r²SCAN gives Ca5Ge2Sb in I4/mcm an average net Bader charge per Ca atom of 1.31 e, an average net Bader charge per Ge atom of -1.97 e and an average net Bader charge per Sb atom of -2.27 e.
r2SCAN+rVV10 gives RuLa₂C in Immm an average net Bader charge per La atom of 1.09 e, an average net Bader charge per Ru atom of -0.69 e and an average net Bader charge per C atom of -1.48 e.
r²SCAN predicts that SnNiRh₂ in Fm-3m has an average net Bader charge per Rh atom of -0.55 e, an average net Bader charge per Ni atom of 0.28 e and an average net Bader charge per Sn atom of 0.81 e.
r²SCAN predicts that ScY₃ in Pmm2 has an average net Bader charge per Sc atom of -0.37 e.
r²SCAN predicts that AlNiCo₂ in I-4m2 has an average net Bader charge per Co atom of -0.42 e, an average net Bader charge per Ni atom of -1.05 e and an average net Bader charge per Al atom of 1.89 e.
r²SCAN gives Al₇CuCa₂ in P-4m2 an average net Bader charge per Al atom of -0.23 e.
r2SCAN+U gives NaMoO2 in P2/c an average net Bader charge per Na atom of 0.87 e, an average net Bader charge per Mo atom of 1.86 e and an average net Bader charge per O atom of -1.37 e.
r2SCAN+rVV10 predicts that C₄H₈Cl₂CoO₂ in C2/c has an average net Bader charge per Co atom of 1.30 e, an average net Bader charge per H atom of 0.07 e, an average net Bader charge per C atom of 0.44 e, an average net Bader charge per O atom of -1.12 e and an average net Bader charge per Cl atom of -0.68 e.